Calculated properties

Au2F8Mg(001) surface in No. 14, terminated by F over F and Au, from the bulk band edges; r2SCAN; valence band maximum below the vacuum level 9.40 eV
AlCs3Ge2O7(061) surface in No. 15, terminated by half a layer of O over AlO (out of CsAlGe2O2), Cs, CsGe2O (out of CsAlGe2O2), half a layer of O and CsO, from the bulk band edges; HSE06; valence band maximum below the vacuum level 6.38 eV